Calculated properties

Calculations on the point defect Sb(Nb) (site 1 of 2) in Ti₃Nb₂VN₆ [Pmm2, #25] (on 1 of 8 sublattice sites) with r²SCAN yield a density of states within about 0.4 eV of the Fermi level of 0.446 states/eV per atom.
Calculations on the point defect Zr(Hf) in Hf₂TaNbGe₂ [Immm, #71] (on 1 of 10 sublattice sites) with LDA yield a density of states within about 0.4 eV of the Fermi level of 0.492 states/eV per atom.
Calculations on the neutral point defect Liᵢ in NbW₃Se₅Te₃ [P3m1, #156] (36-atom host supercell) with HSEsol yield a density of states within about 0.4 eV of the Fermi level of 0.233 states/eV per atom.
With PBEsol, we obtain for Na2CoSe2 [Ibam] (remark: not the ground state) a density of states within about 0.4 eV of the Fermi level of 0.689 states/eV per atom, a spin polarisation near the Fermi level of -44.98 % and a largest spin moment on one atom of 2.075 μB.
Calculations on InCu₃O₂ [Ibam, #72] with r²SCAN+rVV10 yield a density of states within about 0.4 eV of the Fermi level of 0.117 states/eV per atom.
With r²SCAN, we obtain for the point defect Mg(Ca) in CaYS₂ [R-3m, #166] (on 1 of 7 sublattice sites) a density of states within about 0.4 eV of the Fermi level of 0.335 states/eV per atom.
With HISS, we obtain for Zr₃TaW₈ [P3m1, #156] a density of states within about 0.4 eV of the Fermi level of 0.344 states/eV per atom and an energy of mixing from TaW2 and ZrW2 in the P63/mmc structure of -15.34 meV/atom.
With PBEsol, we obtain for the point defect Na(Al) in NiAs-type aluminum arsenide (6.25% Na substitution) a density of states within about 0.4 eV of the Fermi level of 0.332 states/eV per atom.